Simulation summary

PbSnS₃ in Pnma | DFT-r2SCAN | calculated density: 5.75 g/cm3 | decomposition energy ΔEd (compound minus competing phases): -11 meV/atom | cohesive energy: 3.54 eV per atom [measured: density = 5.96 g/cm³ (orthorhombic)]
MnO(OH) in Pmn21 | r2SCAN+rVV10 | maximum atomic magnetic moment μ_max: 3.21 μB | volume magnetization μ0M: 0.00 T | energy of the lowest non-ferromagnetic order relative to the ferromagnetic state: -66 meV per magnetic atom
Sr₂MnFeO₆ in Fm3̄m | r2SCAN+U | maximum atomic magnetic moment μ_max: 3.59 μB | volume magnetization μ0M: 0.77 T | magnitude of the spin polarization at the Fermi level: 22 % | energy of the lowest non-ferromagnetic order relative to the ferromagnetic state: 34 meV per magnetic atom
SrLaDyMgS₅ in Cmc2₁ | DFT-PBE | enthalpy of formation: -1.99 eV per atom
K₂LiScP₂ in P4̄m2 | r2SCANh | V/N: 24.6 Å³ per atom
PrCoAl₄ in Pmma | DFT-PBE | calculated density: 4.74 g/cm3 | decomposition energy ΔEd (compound minus competing phases): -9 meV/atom | N(EF): 0.29 per eV per atom
Ca₃AsCl₃ in Pm3̄m | DFT-r2SCAN | total magnetic moment per atom: 0.00 μ_B/atom
CoPt₂S₄ in Fd3̄m | DFT-r2SCAN | V/N: 17.0 Å³ per atom
wakefieldite (YVO₄) | PBEsol, on the structure from r2SCAN+U | optical dielectric constant ε∞ (PBEsol): 4.28
CuZnGa₄S₈ in P1 | DFT-r2SCAN | theoretical minimum direct band gap: 0.19 eV
HgS in P6222 | DFT-PBE | total magnetic moment per atom: 0.00 μ_B/atom
Ba₂HgAs₂ in Cmc2₁ | r2SCAN+rVV10 | total magnetic moment per atom: 0.00 μ_B/atom
CuSn₂As₂ in R3̄m | DFT-r2SCAN | enthalpy of formation: 0.07 eV per atom
Na₂CdSnS₄ in I4̄ | DFT-r2SCAN | V/N: 26.7 Å³ per atom
Ag₂Te in P6₃/m | DFT-PBE | total magnetic moment per atom: 0.00 μ_B/atom
Y₂O₂Se in I4/mmm | r2SCANh | enthalpy of formation: -3.41 eV per atom